monoclinic HfO2, nearest-neighbor Lu_{Hf}–Y_{Hf} pair, lowest-energy configuration for each charge state by DD-r2SCAN (remark: not checked against measurements) → lowest eigenvalue of the elastic dipole tensor in charge state 0 (positive for lattice expansion) 8.1 eV, second-largest principal component of the elastic dipole tensor for charge state 0 (positive if the defect expands the lattice) 18.5 eV, P_1 in the 0 charge state (elastic dipole principal values ordered P_1 ≥ P_2 ≥ P_3, positive for dilatation of the crystal) 24.7 eV
theta-Al2O3 (space group C2/m), nearest-neighbor N_{O}–N_{O} pair, lowest-energy configuration for each charge state by HSE06 hybrid DFT (remark: not checked against measurements) → lowest eigenvalue of the elastic dipole tensor in charge state 0 (positive for lattice expansion) -9.3 eV, second-largest principal component of the elastic dipole tensor for charge state 0 (positive if the defect expands the lattice) 7.9 eV, P_1 in the 0 charge state (elastic dipole principal values ordered P_1 ≥ P_2 ≥ P_3, positive for dilatation of the crystal) 10.7 eV
4H-SiC, nearest-neighbor C_{Si}–C_{i} pair, lowest-energy configuration for each charge state by HSE06 hybrid DFT (remark: not checked against measurements) → lowest principal elastic dipole moment at charge +2 and E_F = E_v (positive sign: defect expands the lattice) -10.7 eV, intermediate principal value of the force dipole tensor (elastic dipole, positive for dilation of the crystal) in the +2 charge state, E_F at the valence band top -9.2 eV, most positive principal value of the elastic dipole tensor for charge state +2, Fermi level pinned at the VBM (positive for an expansive defect) 21.2 eV